Computed values

crystal	symmetry	system	method	remark	result
CdHg4Se3S2	P1	-	r²SCAN	-	CdHg4Se5–CdHg4S5 mixing energy (I-4 endmembers as reference) 4.952 meV atom⁻¹
Cs2TcBr4I2	I4/mmm	(100) surface, 7.8 Å film	MS-PBEl	doubtful: it includes the strain energy of another functional's geometry	specific surface energy 0.04 J/m^2